crystal  space group  system  theory  remark  result  measured
SnGe5Si8  R3m  neutral Sn-on-Ge antisite (site 1 of 5), 42 atoms per supercell, pure elements as reference  PET-OMat-S (machine-learned potential)  -  defect formation enthalpy ΔHf 0.43 eV  -
Ti3Mo  Imma  -  SOGGA  -  DOS within ~0.2 eV of EF 1.380 states/eV per atom  -
CdAl4Sb4S  R3m  -  WC  -  electron effective mass 0.12 mₑ  -
Mg3AuN  Pm-3m  neutral Au-on-Mg antisite, 40 atoms per supercell, pure elements as reference  PET-OMat-S (machine-learned potential)  -  defect formation enthalpy ΔHf 1.21 eV  -
Nb2WAlC2  P3m1  Mo substituting for W (3-fold site), 1 in 8  r2SCAN  doubtful: the cells may differ in a second way, such as a distortion that only some of them made, so their differences needn't come from the stated change  ΔE_sub -0.45 eV  -
ordered InTe0.25Se0.5S0.25  Pm  neutral O interstitial, 32 atoms per supercell, pure elements as reference  r2SCAN+D3(BJ)  -  defect formation enthalpy ΔHf -1.75 eV  -
ordered ZnSe0.5Te0.5  I-42m  -  r2SCAN  -  hole effective mass mh* harmonically averaged over directions 0.255 mₑ  -
RhPt3Sb8  R-3  -  PET-OMat-S (machine-learned potential)  -  lowest ω_opt(Γ) (< 0 if imaginary) 77.65 cm⁻¹  -
BaLa2Se3  P-3m1  neutral Se-site vacancy (next to 3 Ba and 3 La), simulation box of 24 atoms  r2SCAN  -  DOS within ~0.4 eV of EF 0.523 states/eV per atom  -
BaMg2Ag4Zn  R-3m  (11-20) surface, 9.2 Å film  PET-OMAD-S (machine-learned potential)  -  surface energy γ 0.70 J m⁻²  -
ordered Cs0.5KNa0.5AuAs  Pm  -  PBEsol  -  enthalpy of formation -0.44 eV atom⁻¹  -
Ca4S3  R-3m  -  PET-OMat-S (machine-learned potential)  -  enthalpy of formation -1.80 eV atom⁻¹  -
TiAl3  C2/m  Sc dopant on a Ti site, on 1 of 9 sublattice sites  HSE06  -  ΔE_sub 0.45 eV  -
CaSnAs2O8  C2/m  neutral Ca-site vacancy, simulation box of 48 atoms  HSE06  -  average nearest-neighbor outward relaxation at the defect site 0.142 angstrom; greatest distance moved by any host atom 0.250 angstrom  -
MgAs2  -  (001)-oriented film, thickness of about 8 Å, with substitution of the outermost As by Bi  LDA  -  E_vac − E_CBM 3.68 eV  -
SiO2  C2/m  As dopant on a Si site (site 1 of 3), on 1 of 12 sublattice sites  PBEsol  -  calculated widest band gap in the vicinity of the Fermi level 2.818 eV; calculated electronic gap between occupied and empty levels 0.811 eV  undoped SiO2 (quartz, P3121): band gap = 9.0 eV (approximate)
LaAuS2  C2/m  (010) surface plane, film 9.2 angstroms in thickness  r2SCAN+D3(BJ)  -  surface energy γ 0.66 J m⁻²  -
BaMgO2  P4/nmm  -  PBEsol  doubtful: the cell is unstable against strain in DFT  C11 98.84 GPa; C12 175.0 GPa; C13 42.77 GPa; C33 173.6 GPa; C44 39.75 GPa  -
Pd8In  I4/mmm  -  PET-OMAD-S (machine-learned potential)  -  V/N 15.0 Å³/atom  -
Zr4NiBi2  I4/mcm  (101) surface plane, film 6.9 angstroms in thickness  r2SCAN+rVV10  doubtful: it includes the strain energy of another functional's geometry  surface energy γ 1.64 J m⁻²  -
TiHf2TaSe8  C2/m  Te dopant on a Se site (next to 1 Hf and 2 Ta), on 1 of 24 sublattice sites  HSE06+D3(BJ)  -  DOS within ~0.4 eV of EF 0.277 states/eV per atom  -
Co2Cu5  C2/m  (100) surface plane, film 8.2 angstroms in thickness  HSE06  -  calculated band gap 0.00 eV  -
Mg4Pd2Ag3  P-3m1  (10-10) surface plane, film 15.6 angstroms in thickness  MS1  -  DOS within ~0.2 eV of EF 0.371 states/eV per atom  -
K2InTiCl6  R-3  -  LDA  doubtful: it includes the strain energy of another functional's geometry  enthalpy of formation -1.73 eV atom⁻¹  -
TiSnS4  Imma  (110) surface, 7.5 Å film  r2SCAN  -  E_vac − E_CBM 5.51 eV  -
Sn2Si3C4Ge  Imm2  (010) surface, 3.4 Å film  r2SCAN+SOC  doubtful: it includes the strain energy of another functional's geometry  surface energy γ 0.77 J m⁻²  -
In5GeSe3S  Cm  -  PBEsol  -  V/N 23.3 Å³/atom  -
Cs2GeCl5I  I4mm  -  mBEEF  -  V/N 34.9 Å³/atom  -
LiPdH  P4/mmm  (110) surface plane, film 9.7 angstroms in thickness  r2SCAN+SOC  -  DOS within ~0.2 eV of EF 0.183 states/eV per atom  -
Mg2AuGa2  C2/m  Li dopant on an Au site, on 1 of 6 sublattice sites  PET-OMAD-S (machine-learned potential)  -  ΔE_sub 0.83 eV  -
AgBi2S3F  P21/m  (010) surface plane, film 9.8 angstroms in thickness  r2SCAN+D4  doubtful: it includes the strain energy of another functional's geometry  surface energy γ 0.49 J m⁻²  -
V3Te2  I4/mmm  neutral vanadium-site vacancy (9-fold site), 25-atom supercell, Te-rich conditions  r2SCAN+D3(BJ)  -  defect formation enthalpy ΔHf 1.46 eV  -